formula, space group, method, calculated energy band gap [eV]
monoclinic AsCu3S3Se, Cm, SCAN, 0.00
cubic calcium metasilicate perovskite, -, HSE06, 5.90